Computed values

compound	symmetry	method	remark	formation energy from the elements [eV per atom]
Pt4Ni4Ge3Sn5	Pm	DFT (PBEsol)	-	-0.43
MgCd₅Se₃Te₃	P3m1	optB86b-vdW	-	-0.55
SnPb₂Sb₂Te₆	R3m	DFT (r2SCAN)	doubtful: it includes the strain energy of another functional's geometry	-0.25
HfTaTiSi6	P2	SCAN	doubtful: it includes the strain energy of another functional's geometry	-0.46
Ta5TiC6	Cmmm	DFT (PBE)	-	-0.73
Co₂RhPt	P3m1	DFT (PBEsol)	-	0.07
HfAgGe	I4/mmm	PET-MAD-S 1.6 (machine-learned potential)	-	-0.42
NiCu3	Pmmm	PET-OMat-S (machine-learned potential)	-	0.01